Calculated properties

crystal; space group; case; theory; remark; Nb 3d core-level shift with respect to Nb_Hf in the +1 charge state [eV]
monoclinic HfO2; P21/c; Mg on Hf's site next to Nb on Hf's site, charge -1, atom: Nb with 7 O at 1.87 to 2.27 Å, part of the defect; PBEsol ΔSCF on r2SCAN geometries; such values missed their lab check, which had only other elements; -0.59